near-interface indium dangling bond (backed by two phosphorus atoms and one oxygen atom) in a stack of Al2O3 on indium-terminated InP(001), 0.4 Å into the InP from interface 2, the lower cation-terminated (001) face of InP against Al2O3, total charge +1, reaction: In-H + H on an anion → bare In + H2; HISS (remark: one path at one site in one model; not checked against measurements); initial state (IS) energy with the zero set at the noninteracting neutral dangling bond, gas-phase H2 and InP valence-band-edge hole: -2.28 eV; ETS relative to isolated DB⁰ + H2(g) + h⁺ at the InP VBM: -1.44 eV